HfTaB2 in P4/mmm, (110) surface, 7.0 Å film; r2SCAN+rVV10; WF 5.13 eV